According to DFT (r2SCAN), AmPdH3 [Pm-3m] has a net magnetization of 1.49 T and a spin polarisation at the Fermi level of 49 %.
According to DFT (r2SCAN), Ti2AuIn [Pmmm] has a size of the spin moment per titanium atom with spin-orbit interaction included of 0.84 Bohr magnetons.